First-principles data

Compound  System  Functional  Remark  Mo–H separation at the saddle point for the bond that forms [Å]  Mo–C separation at the saddle point for the bond that breaks [Å]  Lower bound on the imaginary frequency of the transition state [cm⁻¹]  Zero-point energy correction to the transition-state energy relative to the separated reactants [eV]
amorphous HfO2 surface model with OH at 6.7 nm⁻² and a bound Mo(CO)5 species produced from Mo(CO)6 with loss of CO  reaction Mo(CO)5* + H2 → Mo(CO)4(H2)* + CO, 1.19 nm² supercell  r²SCAN+rVV10  one patch of a glass that a learned potential made  3.59  3.43  42  -0.02